| Crystal | Symmetry | System | Method | Remark | Result |
|---|---|---|---|---|---|
| amorphous Si<sub>28</sub>B<sub>6</sub>P<sub>4</sub>O<sub>75</sub> (BPSG, 3 B : 2 P : 14 Si) | - | reaction B-O + HBr → B-Br + H-O of one molecule with one B-O bond, B–O scission at a site chosen as representative, 1.36 Å bond, target B bound to 3 O, leaving-group O shared by 1 B and 1 Si with a bridging angle of 137° | PBE0-D3(BJ) on r2SCAN+rVV10 geometries | the same calculation in r2SCAN+rVV10 missed its lab check on reaction energies; the glass is a bond-switching model; the attacked bond doesn't fully break | Δ<sub>r</sub>E relative to the infinitely separated molecule and glass, negative if exoergic 0.43 eV |
| ferroelectric orthorhombic HfO<sub>2</sub> | - | Ta<sub>Hf</sub>–N<sub>O</sub> center, charge +1, spin 1/2, on the O site with 3 Hf at a mean 2.10 Å, about C1 symmetry, nucleus: N with 1 Ta at 2.00 Å and 2 Hf at 2.25 to 2.26 Å, part of the defect and with the most spin | HSE06 | the electron may be partly the host's own | ¹⁴N isotropic hyperfine coupling constant 21.3 MHz; axial part b of the ¹⁴N hyperfine interaction (A∥ = a<sub>iso</sub> + 2b) 37.1 MHz; ¹⁴N quadrupole coupling constant e²qQ/h 5.61 MHz; quadrupolar asymmetry parameter η<sub>Q</sub> 0.07; site spin magnetisation (Voronoi-cell integration) 0.829 electrons; integrated s spin density inside the atomic PAW sphere 0.018 electrons |
| ZnF<sub>2</sub>(110) slab | - | reaction Zn* + 2 F* + 2 NMe3(g) → Zn vacancy + ZnF2(NMe3)2(g) at a top Zn atom (originally bonded to 5 F), periodic surface cell, 1.65 nm² in area | rev-vdW-DF2//r2SCAN+rVV10 | not checked against measurements | total reaction energy per atom removed 1.25 eV |
| P substituting for Ni at the (111) twin boundary in MnP-type NiSi | - | substituting on the most open Ni site, one solute atom per 1.14 nm² | r²SCAN | not checked against measurements | ΔE<sub>seg</sub> from a substitutional site in bulk NiSi (negative = attractive) -1.47 eV |
| hydroxylated wurtzite ZnO (10-10) with terminal OH, bridging OH and H<sub>2</sub>O densities of 3.0, 3.0 and 3.0 nm⁻² respectively | - | reaction O-H* + ZnEt2 → O-ZnEt* + C2H6 (first ligand exchange), slab model with a 1.34 nm² lateral cell | transition-state theory on r2SCAN+rVV10 | this method missed its lab check on barriers | base-10 logarithm of the rate constant (s⁻¹) at 100 °C, with the adsorbed state as the initial state 7.9; base-10 logarithm of the rate constant (s⁻¹) at 200 °C, with the adsorbed state as the initial state 9.1; base-10 logarithm of the rate constant (s⁻¹) at 300 °C, with the adsorbed state as the initial state 9.8; base-10 logarithm of the rate constant (s⁻¹) at 400 °C, with the adsorbed state as the initial state 10.4 |
| Cu | Fm-3m | solute Co on the (111) surface, unreconstructed, with the B step (close-packed, with a triangular microfacet), on the vicinal (332) surface with terraces 11.7 Å wide, one Co per 7.6 Å of step, with Co in place of a step-edge Cu atom | PBEsol | converged only to about 0.04 eV | work function change relative to the clean surface 0.05 eV |
| θ-TaN(0001), with a full layer of NH in the places of the next N | - | reaction N-TaCl4* + H → N-TaCl3* + HCl (ligand's removal by a hydrogen atom; following N-H* + TaCl5 → N-TaCl4* + HCl; the grafted Ta is bonded to one N of the surface), slab model with a 0.89 nm² lateral cell | r2SCAN+rVV10 | not checked against measurements; a structure isn't fully relaxed; its electronic state is in doubt; other bonds change too | reverse activation barrier measured from the adsorbed final state 3.09 eV |
| amorphous In-Zn oxide (In:Zn = 1:5) | - | Zn atom (bonded to 4 O at 1.96 to 2.01 Å), defect-free, quenched sample 5 | LAK on r2SCAN geometries | such values missed their lab check; a learned potential made the glass; the sign means little, as η is near 1 | ⁶⁷Zn quadrupolar coupling constant C_Q -12.0 MHz |
| TaN(001)–amorphous SiO<sub>2</sub>–TaN(001) junction with O added at an areal density of 4.0 nm⁻² | - | Ta atom (bonded to 2 O at 1.93 to 2.30 Å and 4 N at 2.13 to 2.31 Å; bonded to the added O; in the electrode's outer plane) at O on N's site (in the electrode's outer plane) in a stack | r2SCAN ΔSCF | atoms' shifts narrowly missed their lab check; one small model of the interface | ΔE<sub>B</sub>(Ta 4f) relative to TaF<sub>5</sub> vapor (solid referred to the Fermi level, vapor to the vacuum level) -11.17 eV; E<sub>B</sub>(Ta 4f) − mean E<sub>B</sub>(Ta 4f, defect-free electrode interior) 0.65 eV |
| Pt in place of one Ni atom 5.2 Å below the ferromagnetic Ni(100) surface | - | - | r2SCAN+rVV10 on rescaled rev-vdW-DF2 geometries | the same calculation in rev-vdW-DF2 missed its lab check on pure metals | Pt-on-Ni substitutional formation energy E<sub>form</sub> with chemical potentials from the elemental solids (Ni ferromagnetic) -0.20 eV |
| amorphous InGaZnO4 of low density (5.53 g/cm³) | - | O atom (bonded to 1 In, 1 Ga and 2 Zn; 3.72 Å from the defect) at an O vacancy holding one H (charge -1; as H on metal; the missing O was bonded to 1 Ga and 2 Zn; nearest metals Zn at 1.2 Å, Zn at 1.8 Å, Ga at 1.9 Å, Zn at 3.3 Å and Ga at 3.8 Å) | r²SCAN | not checked against measurements; a learned potential made the glass; it may ionize in a larger cell; metals trap two of the electrons, and in HSE06 such forms are almost never as stable as charge +1; without the cell's charged background, about 0.2 eV higher per unit of positive charge; with the core hole its sign may differ | O 1s binding energy shift without final-state effects, relative to the O average in the defect-free film 0.28 eV; O 1s binding energy shift in the initial-state approximation, relative to the same atom without the defect -0.11 eV |
| reaction Al(C2H5)3* → Al(C2H5)2* + C2H5* on Al-terminated RuAl(100) precovered with 1.9 chd per nm² | - | 1.61 nm² cell, chd: 1,3-cyclohexadiene | RPBE//rev-vdW-DF2 | the barrier may be too high, as the path starts above the reactants' lowest state; the reactant is unbound in this method, so this means little | energy barrier for the surface reaction from the adsorbed initial state 0.62 eV |
| hexagonal TaSi<sub>2</sub> | P6<sub>2</sub>22 | V_Ta–Cl complex, Cl coordination: 5 Si + 1 Ta, incl. E<sub>f</sub> of the Ta vacancy, μ_Cl from Cl<sub>2</sub>(g), μ_Ta from elemental Ta | r2SCAN+rVV10 on rescaled r2SCAN geometries | not checked against measurements | energy of solution ΔE<sub>sol</sub> (ZPE not included) 5.76 eV; energy of solution corrected for zero-point vibrations using r2SCAN frequencies 5.79 eV |
| alpha-quartz GeO<sub>2</sub> | P3<sub>1</sub>21 | S<sub>i</sub> diffusion, path: the lowest for long-range travel, charge +2 | HSE06 | not checked against measurements | migration energy barrier 1.25 eV |
| SiH<sub>3</sub>Cl adsorbed on the mixed cobalt/silicon-terminated (100) face of CoSi already covered with 3.4 CH<sub>2</sub>CHCH<sub>2</sub> species per square nanometer | - | slab area 1.17 × 10⁻¹⁴ cm² per cell | RPBE//rev-vdW-DF2 | the same calculation in rev-vdW-DF2 missed its lab check on clean surfaces; the layer rearranges into a higher form than its reference, and a lower one may exist; it may split as it lands | chemisorption or physisorption energy (negative if bound) 0.52 eV; change in E<sub>ads</sub> with respect to the pristine surface (positive = less strongly bound) 1.25 eV |
| gaseous SiCl2Br | - | name: bromodichlorosilyl radical | G0W0@ωB97X-D3(BJ)//ωB97X-D3(BJ) | not checked against measurements | E<sub>B</sub> of occupied level 1 (numbered from the HOMO, degenerate levels grouped) 9.3 eV; E<sub>B</sub> of occupied level 2 (numbered from the HOMO, degenerate levels grouped) 11.4 eV; E<sub>B</sub> of occupied level 3 (numbered from the HOMO, degenerate levels grouped) 11.7 eV; E<sub>B</sub> of occupied level 4 (numbered from the HOMO, degenerate levels grouped) 12.3 eV; E<sub>B</sub> of occupied level 5 (numbered from the HOMO, degenerate levels grouped) 12.7 eV; E<sub>B</sub> of occupied level 6 (numbered from the HOMO, degenerate levels grouped) 13.3 eV |
| trigonal Ta<sub>2</sub>C | P-3m1 | Y diffusion via vacancies, substitutional on the Ta site, paired with V_Ta | r²SCAN | - | magnetic moment of Y at the transition state 0.12 μB; transition-state relaxation volume 5.0 Å^3; d<sub>min</sub>(Y-C) at the TS 2.34 Å; d<sub>min</sub>(Y-Ta) at the TS 2.88 Å |
| CH<sub>2</sub>OH* on Cl-precovered Mo(110), 5.3 Cl nm⁻² | - | slab area 1.12 × 10⁻¹⁴ cm² per cell | RPBE//rev-vdW-DF2 | the same calculation in rev-vdW-DF2 missed its lab check on clean surfaces; the layer rearranges into a higher form than its reference, and a lower one may exist | ΔE<sub>f</sub> (vs. CH<sub>4</sub>(g), H<sub>2</sub>O(g), H<sub>2</sub>(g)) 2.00 eV; change in E<sub>ads</sub> with respect to the pristine surface (positive = less strongly bound) 0.67 eV |
| step HfI<sub>4</sub>* + SiH<sub>3</sub>* → HfI<sub>3</sub>* + SiH<sub>3</sub>I* on the Si-terminated (210) facet of HfSi (axes b < c < a) | - | - | harmonic transition-state theory on rev-vdW-DF2 | this method missed its lab check on barriers | log10 of the forward rate constant in s⁻¹ at 200 °C, per site at unit coverages 5.7; log10 of the forward rate constant in s⁻¹ at 300 °C, per site at unit coverages 6.9; log10 of the forward rate constant in s⁻¹ at 400 °C, per site at unit coverages 7.7; common logarithm of the rate constant of the back reaction in s⁻¹ per site, at 300 °C and unit coverages 8.7 |
| Ge vacancy near the interface of pseudomorphic Si on Si0.75Ge0.25(001) | - | 7.5 Å from interface 1 on the Si<sub>0.75</sub>Ge<sub>0.25</sub> side, at a site with 2 Ge and 2 Si nearest neighbours | HSE06 | one site in one model | net spin magnetic moment in charge state -2 0.00 μB; minimum Si–Si distance across the vacancy (q = -2) 2.62 Å |
| the first transition state in the aqueous cleavage of the Si-O bond of Si(OH)F2-OH by HF with H3O⁺ | - | 3 further explicit waters, etchant at 1 mol/L, its parts already together, associative path; at this point: Si-F forms and H transfer | B3LYP-D4/C-PCM | - | Si-O bond distance (bond to the leaving group) 1.631 Å; modulus of the imaginary frequency ω<sub>i</sub> 225 cm-1; forming Si–F bond distance 2.274 Å; forming bond–leaving group bond angle 82 ° |
| hydroxylated (0001) surface of α-Al<sub>2</sub>O<sub>3</sub> with a bridging OH density of 15.3 nm⁻² | - | Al atom (in C4H10AlO; bonded to O and C, and to 3 O of the surface) of the adsorbed product of the step O-H* + AlMe2(OiPr) → O-AlMe(OiPr)* + CH4, coverage 0.73 × 10¹⁴ cm⁻² | r2SCAN ΔSCF on r2SCAN+rVV10 geometries | not checked against measurements; the product may have lower forms | Al 2p3/2 core-level shift relative to Al bonded to O and 2 C in gas-phase AlMe2(OiPr) -1.90 eV; initial-state part of the Al 2p3/2 shift (relative to Al bonded to O and 2 C in gaseous AlMe2(OiPr)) -0.91 eV; ΔE<sub>FS</sub>, final-state contribution to the Al 2p3/2 BE shift relative to Al bonded to O and 2 C in gaseous DMAI -0.99 eV |
| gaseous TiCl4(PH3) | - | name: tetrachloro(phosphine)titanium | binary-encounter-Bethe (BEB) theory on G0W0 levels//ωB97X-D3(BJ) | not checked against measurements | Maxwellian-averaged ionization rate coefficient at an electron temperature of 2 eV 4.6e-16 m³/s; Maxwellian-averaged ionization rate coefficient at an electron temperature of 3 eV 4.4e-15 m³/s; Maxwellian-averaged ionization rate coefficient at an electron temperature of 5 eV 3.1e-14 m³/s; Maxwellian-averaged ionization rate coefficient at an electron temperature of 10 eV 1.6e-13 m³/s |
| orthorhombic HfSi<sub>2</sub> | Cmcm | unsupported 1.7-nm-thick nanosheet with (010) faces, made, 11 atomic layers thick, Si surface and Hf subsurface layers on each side, 2.10 Å apart before relaxation | r²SCAN | this method missed its lab check on elements' work functions | work function Φ 5.36 eV |
| rutile MgF<sub>2</sub> | - | point defect Ca<sub>Mg</sub> | r²SCAN | - | Bader charge on Ca for defect charge state q = 0 1.68 e |
| polar orthorhombic ZrO<sub>2</sub> (space group Pca2_1) with 12.5% of the cations replaced by La and 6.25% by Mo | - | fully relaxed Zr<sub>26</sub>La<sub>4</sub>Mo<sub>2</sub>O<sub>64</sub> supercell, one special quasi-random structure | LDA | not checked against measurements | ε<sub>∞</sub> (mean) 5.64 |
| H-terminated Ge(111) (one H per top Ge atom) with 4.8 H per nm² replaced by Br | - | reaction H(surface) + HBr(g) → Br(surface) + H2(g), periodic surface cell, 1.25 nm² in area | rev-vdW-DF2//r2SCAN+rVV10 | r2SCAN+rVV10 missed its lab check on metals | average ΔE of reaction over the coverage range from zero to the present coverage -0.88 eV; mean energy of reaction for raising the coverage from 2.4 per nm² to this value -0.80 eV |
| α-quartz SiO<sub>2</sub> | - | H<sub>i</sub>–Ge<sub>Si</sub> center, N↑ − N↓ equivalent to 0 μB at q = +1 and 1 μB at q = 0 | DD-r2SCAN | it has rearranged away from the named sites; one charge is never the lowest (negative U) | configuration coordinate displacement ΔQ for the +1/0 transition 9.07 amu^½ Å; maximum atomic displacement between charge states +1 and 0 0.93 Å |
| V_O near the Al<sub>2</sub>O<sub>3</sub>/InAs(001) interface (In-terminated InAs) | - | 4.5 Å into the amorphous Al2O3 from interface 2, the lower cation-terminated (001) face of InAs against Al2O3, at a site bonded to 3 Al | HSE06 | one site in one model | net spin magnetic moment in charge state 0 0.00 μB; minimum Al–Al distance across the vacancy (q = 0) 2.73 Å |
| interstitial O<sub>2</sub> in amorphous InGaZnO_x (In:Ga:Zn = 1:4:1) | - | void-adjacent site whose q = 0 configuration is triplet O<sub>2</sub> bound end-on to In, O–In = 2.50 Å, distal O not metal-bound | HISS | a learned potential made the glass; not checked against measurements, and a related check on crystals missed; one site in one model | effective correlation energy U_eff 0.10 eV |
| cubic GaAs | F-43m | Bi on As's site at the Ga core of the perfect 60° dislocation, Burgers vector 1/2⟨110⟩, line along ⟨110⟩, glide plane (111), core structure: glide set, with a 5/7 ring and a single period, one defect per 16.0 Å of line | r²SCAN | - | distance between bismuth and its closest atom in the bulk, charge 0 2.64 Å; Löwdin charge of Bi in the bulk, charge state 0 0.20 e; relaxation volume Ω<sub>rel</sub> in the bulk for charge state 0 15.7 Å^3 |
| the reaction Co(tmeda)* → Co* + tmeda* on Co/Si-terminated CoSi2(110) | - | tmeda: tetramethylethylenediamine | rev-vdW-DF2 | the saddle is mainly another motion than the bond's breaking | TS Co···N distance (bond cleavage) 2.23 Å; imaginary frequency of the transition state (magnitude, rigid slab) 118 cm-1; q<sub>Bader</sub>(ads) at the TS 0.14 e; E<sub>ZPE</sub>(TS) − E<sub>ZPE</sub>(IS) -0.01 eV |